Calculated properties

HSE06 predicts that monoclinic Ca₂GaSbN₄ (space group P2₁, No. 4) (without spin polarization) has a calculated band gap of 2.56 eV.

HSE06 gives trigonal MoAl₁₅C₈ (space group P3m1, No. 156) a calculated band gap of 0.00 eV.

r2SCAN gives Mg3In2S6 (space group P-3m1) a calculated band gap of 1.76 eV.

HSEsol predicts that monoclinic Lu₁₂Y₁₁MoO₂₆(O₂)₁₁ (space group Cm, No. 8) has a calculated band gap of 2.26 eV.

r²SCAN0 predicts that rhombohedral Pd₈Pt₇OsF₄₈ (space group R-3, No. 148) has a calculated band gap of 2.80 eV.

an optimally tuned hybrid with spin-orbit coupling predicts that ZnTe (space group F-43m) has a calculated band gap of 2.35 eV. In the lab, it shows a band gap of 2.26 eV (298 K).

LDA gives SrAu2Ge2 (space group I4/mmm) a calculated band gap of 0.00 eV.

r2SCAN gives orthorhombic TiGeO₄ (space group Cmmm, No. 65) a calculated band gap of 1.70 eV.